{"compound": "monoclinic WAl4", "space_group": "Cm", "system": "Mo substituting for W (10-fold site), site fraction 1/6", "method": "GGA-PBEsol", "ΔE_sub [eV]": -0.52}
{"compound": "rhombohedral MnZn2WO6", "space_group": "R3", "system": "Cd substituting for Mn, site fraction 1/4", "method": "HSE", "remark": "not the ground state; doubtful: it includes the strain energy of another functional's geometry", "ΔE_sub [eV]": 1.79}
{"compound": "zircon-type LuVO4", "space_group": "I41/amd", "system": "Te substituting for V, 1 in 8", "method": "r2SCAN+rVV10", "ΔE_sub [eV]": 7.59}
{"compound": "cubic Mn2CoAl", "space_group": "F-43m", "system": "Zn substituting for Mn (next to 4 Co and 4 Mn), site fraction 1/16", "method": "MACE-MPA-0 (machine-learned potential)", "ΔE_sub [eV]": 0.38}
{"compound": "tetragonal CuPN2", "space_group": "I-42d", "system": "Ge substituting for N, site fraction 1/16", "method": "r²SCAN", "remark": "doubtful", "ΔE_sub [eV]": 4.52}
{"compound": "trigonal CdHgTe2", "space_group": "P3_121", "system": "Sb substituting for Hg, site fraction 1/9", "method": "HSE", "remark": "doubtful: it includes the strain energy of another functional's geometry", "ΔE_sub [eV]": 1.80}
{"compound": "monoclinic Cd2Hg2S3Te", "space_group": "Pm", "system": "Cu substituting for Hg (next to 3 S and 1 Te), site fraction 1/8", "method": "r²SCAN", "ΔE_sub [eV]": 0.30}
{"compound": "orthorhombic Bi2Al4O9", "space_group": "Pbam", "system": "As substituting for O (site 3 of 4), site fraction 1/18", "method": "LAK", "remark": "doubtful: it includes the strain energy of another functional's geometry", "ΔE_sub [eV]": 8.35}
{"compound": "tetragonal Y2VPO8", "space_group": "I-4m2", "system": "N substituting for O (next to 1 P), site fraction 1/24", "method": "HSE", "ΔE_sub [eV]": 5.26}
{"compound": "orthorhombic VNbO4", "space_group": "Pbcn", "system": "Mg substituting for vanadium, site fraction 1/8", "method": "r²SCAN", "ΔE_sub [eV]": -0.61}
{"compound": "Mg2Ir5GaB2", "space_group": "P4/mbm", "system": "In substituting for Ga, 1 in 4", "method": "mBEEF", "remark": "doubtful: it includes the strain energy of another functional's geometry", "ΔE_sub [eV]": 1.66}
{"compound": "rhombohedral Sb2Se2Te", "space_group": "R3m", "system": "Cu substituting for Sb (next to 3 Se and 3 Te), site fraction 1/14", "method": "r²SCAN", "remark": "doubtful: it includes the strain energy of another functional's geometry", "ΔE_sub [eV]": 0.93}
{"compound": "monoclinic ZrTiGe2O8", "space_group": "P2", "system": "Si substituting for Ge (site 1 of 2), site fraction 1/4", "method": "r2SCAN+D3(BJ)-ATM", "ΔE_sub [eV]": -3.02}
{"compound": "monoclinic Yb3Cu4Si4", "space_group": "C2/m", "system": "As substituting for Si (6-fold site), site fraction 1/12", "method": "r²SCAN", "remark": "doubtful: two programs disagree under PBEsol", "ΔE_sub [eV]": -0.86}
{"compound": "orthorhombic Mg4STe3", "space_group": "Pmn2_1", "system": "Br substituting for S, site fraction 1/4", "method": "r2SCAN+D4", "ΔE_sub [eV]": 2.54}
{"compound": "tetragonal Ti2Pt9Pd", "space_group": "P4/mmm", "system": "Cu substituting for Pt (site 3 of 4), site fraction 1/18", "method": "PET-OMat-S (machine-learned potential)", "ΔE_sub [eV]": 0.40}